DFT results

Co2RhAl8 (space group Immm)
functional: r²SCAN
plasma energy ħω_p: 3.78 eV
v$_F$,rms: 6.00 ×10⁵ m/s
figure of merit ρ$_{0λ}$: 22.0 ×10⁻¹⁶ Ω m²
lowest Drude plasma frequency: 3.26 eV
maximum plasma frequency: 4.21 eV
ρλ along the most favorable axis: 18.3 ×10⁻¹⁶ Ω m²

LaCoIrSn2 (space group P4/nmm)
functional: r²SCAN
plasma energy ħω_p: 2.34 eV
v$_F$,rms: 3.00 ×10⁵ m/s
figure of merit ρ$_{0λ}$: 28.8 ×10⁻¹⁶ Ω m²
lowest Drude plasma frequency: 1.45 eV
maximum plasma frequency: 2.67 eV
ρλ along the most favorable axis: 22.5 ×10⁻¹⁶ Ω m²

ordered CoSe$_{0.5}$S$_{1.5}$ (space group P$\bar{3}$m1, no. 164)
functional: r2SCAN+rVV10
plasma energy ħω_p: 3.70 eV
v$_F$,rms: 3.31 ×10⁵ m/s
figure of merit ρ$_{0λ}$: 13.4 ×10⁻¹⁶ Ω m²
lowest Drude plasma frequency: 2.90 eV
maximum plasma frequency: 4.03 eV
ρλ along the most favorable axis: 11.3 ×10⁻¹⁶ Ω m²

Y2FeRu3 (space group R-3m)
functional: r²SCAN
plasma energy ħω_p: 3.65 eV
v$_F$,rms: 3.46 ×10⁵ m/s
figure of merit ρ$_{0λ}$: 14.9 ×10⁻¹⁶ Ω m²
lowest Drude plasma frequency: 3.02 eV
maximum plasma frequency: 3.93 eV
ρλ along the most favorable axis: 13.4 ×10⁻¹⁶ Ω m²

CaZrNi2 (space group P4/mmm)
functional: r²SCAN
plasma energy ħω_p: 4.34 eV
v$_F$,rms: 4.58 ×10⁵ m/s
figure of merit ρ$_{0λ}$: 12.6 ×10⁻¹⁶ Ω m²
lowest Drude plasma frequency: 3.49 eV
maximum plasma frequency: 4.71 eV
ρλ along the most favorable axis: 11.3 ×10⁻¹⁶ Ω m²

BaIn$_4$Sn$_2$ (space group P4$_2$/mnm, no. 136)
functional: r²SCAN
plasma energy ħω_p: 4.13 eV
v$_F$,rms: 7.36 ×10⁵ m/s
figure of merit ρ$_{0λ}$: 23.0 ×10⁻¹⁶ Ω m²
lowest Drude plasma frequency: 3.68 eV
maximum plasma frequency: 4.91 eV
ρλ along the most favorable axis: 17.5 ×10⁻¹⁶ Ω m²

Sc$_3$PtSi$_3$ (space group Pnma, no. 62)
functional: r²SCAN
plasma energy ħω_p: 2.06 eV
v$_F$,rms: 2.25 ×10⁵ m/s
figure of merit ρ$_{0λ}$: 27.8 ×10⁻¹⁶ Ω m²
lowest Drude plasma frequency: 1.78 eV
maximum plasma frequency: 2.34 eV
ρλ along the most favorable axis: 21.3 ×10⁻¹⁶ Ω m²

PrRu4As12 (space group Im-3)
functional: r²SCAN
plasma energy ħω_p: 1.61 eV
v$_F$,rms: 1.94 ×10⁵ m/s
figure of merit ρ$_{0λ}$: 42.2 ×10⁻¹⁶ Ω m²

In2 Pd1 Ru1 (space group #123)
functional: r²SCAN
plasma energy ħω_p: 5.05 eV
v$_F$,rms: 8.29 ×10⁵ m/s
figure of merit ρ$_{0λ}$: 16.3 ×10⁻¹⁶ Ω m²
lowest Drude plasma frequency: 4.22 eV
maximum plasma frequency: 5.42 eV
ρλ along the most favorable axis: 13.9 ×10⁻¹⁶ Ω m²

Sc$_2$MnCo$_2$ (space group Immm, no. 71)
functional: r²SCAN
plasma energy ħω_p: 3.56 eV
v$_F$,rms: 3.33 ×10⁵ m/s
figure of merit ρ$_{0λ}$: 15.3 ×10⁻¹⁶ Ω m²
lowest Drude plasma frequency: 3.25 eV
maximum plasma frequency: 3.88 eV
ρλ along the most favorable axis: 11.9 ×10⁻¹⁶ Ω m²

Ca3LaV4O12 (space group Pm)
functional: r2SCAN+U
plasma energy ħω_p: 1.74 eV
v$_F$,rms: 3.94 ×10⁵ m/s
figure of merit ρ$_{0λ}$: 63.6 ×10⁻¹⁶ Ω m²
lowest Drude plasma frequency: 0.03 eV
maximum plasma frequency: 2.19 eV
ρλ along the most favorable axis: 40.2 ×10⁻¹⁶ Ω m²

Ca$_2$Pd$_3$AgAl$_4$ (space group P$\bar{4}$m2, no. 115)
functional: r²SCAN
plasma energy ħω_p: 5.13 eV
v$_F$,rms: 6.50 ×10⁵ m/s
figure of merit ρ$_{0λ}$: 12.8 ×10⁻¹⁶ Ω m²
lowest Drude plasma frequency: 4.31 eV
maximum plasma frequency: 5.49 eV
ρλ along the most favorable axis: 10.9 ×10⁻¹⁶ Ω m²

holmium hexaboride (space group Pm$\bar{3}$m, no. 221)
functional: r²SCAN
plasma energy ħω_p: 6.01 eV
v$_F$,rms: 11.0 ×10⁵ m/s
figure of merit ρ$_{0λ}$: 15.7 ×10⁻¹⁶ Ω m²

ScFe$_4$In (space group F$\bar{4}$3m, no. 216)
functional: r²SCAN
plasma energy ħω_p: 3.11 eV
v$_F$,rms: 2.55 ×10⁵ m/s
figure of merit ρ$_{0λ}$: 16.4 ×10⁻¹⁶ Ω m²
transport spin polarization P$_t$: 58 %

InNb6S8 (space group P-3)
functional: r²SCAN
plasma energy ħω_p: 2.60 eV
v$_F$,rms: 5.04 ×10⁵ m/s
figure of merit ρ$_{0λ}$: 38.7 ×10⁻¹⁶ Ω m²
lowest Drude plasma frequency: 0.56 eV
maximum plasma frequency: 4.43 eV
ρλ along the most favorable axis: 13.4 ×10⁻¹⁶ Ω m²

CaYAu$_4$Zn$_2$ (space group P4/mmm, no. 123)
functional: r²SCAN
plasma energy ħω_p: 6.15 eV
v$_F$,rms: 8.42 ×10⁵ m/s
figure of merit ρ$_{0λ}$: 11.6 ×10⁻¹⁶ Ω m²
lowest Drude plasma frequency: 6.10 eV
maximum plasma frequency: 6.24 eV
ρλ along the most favorable axis: 11.3 ×10⁻¹⁶ Ω m²

UNi$_2$Al$_3$ (space group P6/mmm, no. 191)
functional: r²SCAN
plasma energy ħω_p: 2.97 eV
v$_F$,rms: 3.42 ×10⁵ m/s
figure of merit ρ$_{0λ}$: 21.5 ×10⁻¹⁶ Ω m²
lowest Drude plasma frequency: 2.35 eV
maximum plasma frequency: 3.93 eV
ρλ along the most favorable axis: 13.2 ×10⁻¹⁶ Ω m²

La$_5$Si$_3$C (space group P6$_3$/mcm, no. 193)
functional: r²SCAN
plasma energy ħω_p: 1.46 eV
v$_F$,rms: 1.44 ×10⁵ m/s
figure of merit ρ$_{0λ}$: 37.0 ×10⁻¹⁶ Ω m²
lowest Drude plasma frequency: 1.10 eV
maximum plasma frequency: 2.00 eV
ρλ along the most favorable axis: 20.1 ×10⁻¹⁶ Ω m²

Fe$_2$Rh$_3$Cu (space group P4/mmm, no. 123)
functional: r²SCAN
plasma energy ħω_p: 5.20 eV
v$_F$,rms: 5.92 ×10⁵ m/s
figure of merit ρ$_{0λ}$: 13.4 ×10⁻¹⁶ Ω m²
lowest Drude plasma frequency: 4.99 eV
maximum plasma frequency: 5.30 eV
ρλ along the most favorable axis: 12.3 ×10⁻¹⁶ Ω m²

Ca$_3$Ni$_6$Sb$_5$ (space group Pmmn, no. 59)
functional: r²SCAN
plasma energy ħω_p: 3.02 eV
v$_F$,rms: 3.43 ×10⁵ m/s
figure of merit ρ$_{0λ}$: 19.8 ×10⁻¹⁶ Ω m²
lowest Drude plasma frequency: 1.93 eV
maximum plasma frequency: 4.15 eV
ρλ along the most favorable axis: 11.3 ×10⁻¹⁶ Ω m²

Y2AuSn (space group Amm2)
functional: r²SCAN
plasma energy ħω_p: 2.82 eV
v$_F$,rms: 4.75 ×10⁵ m/s
figure of merit ρ$_{0λ}$: 30.7 ×10⁻¹⁶ Ω m²
lowest Drude plasma frequency: 1.92 eV
maximum plasma frequency: 3.97 eV
ρλ along the most favorable axis: 16.8 ×10⁻¹⁶ Ω m²

La$_2$IrPdAu (space group P4/nmm, no. 129)
functional: r²SCAN
plasma energy ħω_p: 3.78 eV
v$_F$,rms: 6.22 ×10⁵ m/s
figure of merit ρ$_{0λ}$: 22.1 ×10⁻¹⁶ Ω m²
lowest Drude plasma frequency: 2.45 eV
maximum plasma frequency: 4.29 eV
ρλ along the most favorable axis: 17.4 ×10⁻¹⁶ Ω m²

Sc$_2$Zn$_{16}$Ge (space group R3m, no. 160)
functional: r²SCAN
plasma energy ħω_p: 4.06 eV
v$_F$,rms: 6.07 ×10⁵ m/s
figure of merit ρ$_{0λ}$: 19.5 ×10⁻¹⁶ Ω m²
lowest Drude plasma frequency: 3.79 eV
maximum plasma frequency: 4.55 eV
ρλ along the most favorable axis: 17.4 ×10⁻¹⁶ Ω m²

Pt$_2$MnGa (space group P4/mmm, no. 123)
functional: r²SCAN
plasma energy ħω_p: 4.92 eV
v$_F$,rms: 8.15 ×10⁵ m/s
figure of merit ρ$_{0λ}$: 17.7 ×10⁻¹⁶ Ω m²
lowest Drude plasma frequency: 3.45 eV
maximum plasma frequency: 6.98 eV
ρλ along the most favorable axis: 9.32 ×10⁻¹⁶ Ω m²

Sc$_2$CoSi (space group Amm2, no. 38)
functional: r²SCAN
plasma energy ħω_p: 2.94 eV
v$_F$,rms: 3.11 ×10⁵ m/s
figure of merit ρ$_{0λ}$: 18.9 ×10⁻¹⁶ Ω m²
lowest Drude plasma frequency: 1.26 eV
maximum plasma frequency: 4.29 eV
ρλ along the most favorable axis: 9.83 ×10⁻¹⁶ Ω m²

Ta$_2$NbSe$_2$S$_4$ (space group Cm, no. 8)
functional: r2SCAN+rVV10
plasma energy ħω_p: 0.46 eV
v$_F$,rms: 0.94 ×10⁵ m/s
figure of merit ρ$_{0λ}$: 258 ×10⁻¹⁶ Ω m²
lowest Drude plasma frequency: 0.20 eV
maximum plasma frequency: 0.59 eV
ρλ along the most favorable axis: 144 ×10⁻¹⁶ Ω m²

Sc$_6$Pd$_5$Cu (space group Immm, no. 71)
functional: r²SCAN
plasma energy ħω_p: 5.57 eV
v$_F$,rms: 5.75 ×10⁵ m/s
figure of merit ρ$_{0λ}$: 9.52 ×10⁻¹⁶ Ω m²
lowest Drude plasma frequency: 5.25 eV
maximum plasma frequency: 5.89 eV
ρλ along the most favorable axis: 8.68 ×10⁻¹⁶ Ω m²

Sr$_3$NiIr$_2$O$_9$ (space group P$\bar{3}$m1, no. 164)
functional: r2SCAN+U
plasma energy ħω_p: 1.89 eV
v$_F$,rms: 3.03 ×10⁵ m/s
figure of merit ρ$_{0λ}$: 42.5 ×10⁻¹⁶ Ω m²
lowest Drude plasma frequency: 1.13 eV
maximum plasma frequency: 2.18 eV
ρλ along the most favorable axis: 32.4 ×10⁻¹⁶ Ω m²

Nb3CrMn2 (space group P4/mmm)
functional: r²SCAN
plasma energy ħω_p: 5.20 eV
v$_F$,rms: 6.14 ×10⁵ m/s
figure of merit ρ$_{0λ}$: 11.7 ×10⁻¹⁶ Ω m²
lowest Drude plasma frequency: 4.91 eV
maximum plasma frequency: 5.34 eV
ρλ along the most favorable axis: 11.3 ×10⁻¹⁶ Ω m²

Y2NiIr4Ge3 (space group P-4m2)
functional: r²SCAN
plasma energy ħω_p: 2.78 eV
v$_F$,rms: 3.27 ×10⁵ m/s
figure of merit ρ$_{0λ}$: 22.0 ×10⁻¹⁶ Ω m²
lowest Drude plasma frequency: 1.53 eV
maximum plasma frequency: 3.23 eV
ρλ along the most favorable axis: 16.4 ×10⁻¹⁶ Ω m²

Ca2Sc4P3O2 (space group I4/mmm)
functional: r²SCAN
plasma energy ħω_p: 2.71 eV
v$_F$,rms: 3.64 ×10⁵ m/s
figure of merit ρ$_{0λ}$: 26.1 ×10⁻¹⁶ Ω m²
lowest Drude plasma frequency: 0.87 eV
maximum plasma frequency: 3.27 eV
ρλ along the most favorable axis: 18.1 ×10⁻¹⁶ Ω m²

CrU2S6 (space group P21/c)
functional: r²SCAN
plasma energy ħω_p: 0.82 eV
v$_F$,rms: 1.21 ×10⁵ m/s
figure of merit ρ$_{0λ}$: 101 ×10⁻¹⁶ Ω m²
lowest Drude plasma frequency: 0.43 eV
maximum plasma frequency: 1.06 eV
ρλ along the most favorable axis: 58.1 ×10⁻¹⁶ Ω m²